HSE gives LiLuS$_{2}$ [I4$_{1}$/amd] a theoretical energy gap of 2.9 eV.